amorphous Mg59Si41 oxide | HSE06 hybrid DFT (remark: a learned potential made the glass) | calculated Eg including tail states 5.413 eV
amorphous silicon aluminum lanthanum magnesium oxide (Si0.75Al0.1La0.08Mg0.07O1.84) | HSE06 hybrid DFT (remark: a learned potential made the glass) | calculated Eg including tail states 5.861 eV
amorphous Si50Mg40Ti10 oxynitride with 22% N | HSE06 hybrid DFT (remark: a learned potential made the glass) | calculated Eg including tail states 3.640 eV
amorphous Y45Si43Mg12 oxide | r2SCAN meta-GGA (remark: a learned potential made the glass) | calculated Eg including tail states 4.418 eV